Task: estimate the HSE12 result for Y₅SiSe₅ (C2/m).
Answer: density of states within about 0.4 eV of the Fermi level 0.179 states/eV per atom

Q: What does HISS give for the (101̄0) face of HfNiAuAl (P3̄m1) (3.7 Å film)?
A: The calculated band gap is 0.00 eV.

Q: What does GAM give for Al₉Ni₄Pt₂ (R3)?
A: The density of states within about 0.4 eV of the Fermi level is 0.283 states/eV per atom and the energy of mixing from Al3Ni2 and Al3Pt2 in the P-3m1 structure is 11.71 meV/atom.

Q: What does DFT-PBEsol give for CaCu₄As₂ (P4₂/mnm)?
A: The calculated band gap is 0.00 eV.